First-principles data

formula & symmetry & case & method & remark & result \\
\hline
Fe2Co & - & (010) film, about 8 Å thick ({110} on the underlying cubic axes) & r²SCAN & - & density of states within about 0.2 eV of the Fermi level 0.570 states/eV per atom; spin polarisation near the Fermi level -56.03 %; largest spin moment on one atom 2.956 μB \\
RhCo & C2/m & - & LDA & - & density of states within about 0.2 eV of the Fermi level 1.440 states/eV per atom; mean Fermi velocity 2.660 10⁵ m/s; spin polarisation near the Fermi level 7.99 %; largest spin moment on one atom 1.567 μB \\
tetragonal RuIr & P4/mmm & - & GGA-PBEsol & - & density of states within about 0.2 eV of the Fermi level 0.889 states/eV per atom; mean Fermi velocity 7.076 10⁵ m/s \\
Co2NiSi6 & P-3m1 & (10-10) surface, 13.0 Å film & LDA & - & density of states within about 0.2 eV of the Fermi level 0.365 states/eV per atom \\
tetragonal YScAs$_{2}$ & P4/mmm & (110)-oriented surface, film 8.4 angstroms in thickness & PBE+SOC & doubtful & density of states within about 0.2 eV of the Fermi level 0.092 states/eV per atom \\
hexagonal NbMoN$_{2}$ & P$\bar{6}$m2 & (11$\bar{2}$0)-oriented surface, film 5.8 angstroms in thickness & r²SCAN & - & density of states within about 0.2 eV of the Fermi level 0.640 states/eV per atom \\
hexagonal silicon carbide & P6$_{3}$/mmc & (10$\bar{1}$0)-oriented surface, film 7.4 angstroms in thickness & GGA-PBEsol & - & density of states within about 0.2 eV of the Fermi level 0.416 states/eV per atom \\
α-cobalt & P6$_{3}$/mmc & (0001)-oriented surface, film 15.9 angstroms in thickness & GGA-PBEsol & - & density of states within about 0.2 eV of the Fermi level 0.832 states/eV per atom; spin polarisation near the Fermi level -63.67 %; largest spin moment on one atom 1.799 μB \\
orthorhombic RbHg$_{2}$ & Imma & (100)-oriented surface, film 8.0 angstroms in thickness & GGA-PBEsol & - & density of states within about 0.2 eV of the Fermi level 0.523 states/eV per atom \\
monoclinic ordered Sn$_{0.25}$Ge$_{0.75}$ & C2/m & (001)-oriented surface, slab thickness 21.5 Å, H-passivated & r²SCAN & doubtful & density of states within about 0.2 eV of the Fermi level 0.024 states/eV per atom \\
fct iron platinum & - & (110)-oriented surface, film 3.8 angstroms in thickness & LDA & - & density of states within about 0.2 eV of the Fermi level 1.006 states/eV per atom; spin polarisation near the Fermi level -47.71 %; largest spin moment on one atom 2.923 μB \\
MnNi$_{3}$ & - & film, in (111) orientation,, around 8 angstroms thick, outermost nickel swapped out for platinum & WC & - & density of states within about 0.2 eV of the Fermi level 2.151 states/eV per atom \\
cubic iron & Fm$\bar{3}$m & (111)-oriented surface, film 5.9 angstroms in thickness & PW91 & doubtful & density of states within about 0.2 eV of the Fermi level 1.639 states/eV per atom \\
D0a MoNi$_{3}$ & - & (100)-oriented surface, film 8.5 angstroms in thickness & r²SCAN & - & density of states within about 0.2 eV of the Fermi level 0.877 states/eV per atom \\
hexagonal HfAl & P$\bar{6}$m2 & (11$\bar{2}$0)-oriented surface, film 9.2 angstroms in thickness & GGA-PBE & - & density of states within about 0.2 eV of the Fermi level 0.744 states/eV per atom \\
fcc nickel & - & (111)-oriented surface, film 8.1 angstroms in thickness & WC & - & density of states within about 0.2 eV of the Fermi level 1.817 states/eV per atom; spin polarisation near the Fermi level -80.62 %; largest spin moment on one atom 0.717 μB \\
Fe2SeTe & P4/nmm & sheet, 1 layer & PBE+D3(BJ) & doubtful & density of states within about 0.2 eV of the Fermi level 0.405 states/eV per atom; spin polarisation near the Fermi level -22.08 % \\
TaP4 & P4/mmm & (101) surface, 5.4 Å film & r²SCAN & - & density of states within about 0.2 eV of the Fermi level 0.377 states/eV per atom \\
MnP-type rhodium germanide & - & (001)-oriented surface, film 16.1 angstroms in thickness & r2SCAN+SOC & - & density of states within about 0.2 eV of the Fermi level 0.393 states/eV per atom \\
orthorhombic TaFeP & Pnma & (001)-oriented surface, film 3.4 angstroms in thickness & GGA-PBEsol & doubtful & density of states within about 0.2 eV of the Fermi level 1.212 states/eV per atom \\
rhombohedral Li$_{4}$Ag$_{2}$PbBi & R3m & (11$\bar{2}$0)-oriented surface, film 4.7 angstroms in thickness & GGA-PBEsol & - & density of states within about 0.2 eV of the Fermi level 0.369 states/eV per atom \\
ZrGa2-type TiAl$_{2}$ & - & (100)-oriented surface, film 3.9 angstroms in thickness & GGA-PBEsol & - & density of states within about 0.2 eV of the Fermi level 0.790 states/eV per atom \\
orthorhombic Ti$_{2}$TaAl$_{3}$ & Pmmm & (110)-oriented surface, film 6.9 angstroms in thickness & RPBE & - & density of states within about 0.2 eV of the Fermi level 0.989 states/eV per atom \\
tetragonal iron selenide & P4/nmm & 2D sheet, 1L & LDA & doubtful & density of states within about 0.2 eV of the Fermi level 0.717 states/eV per atom \\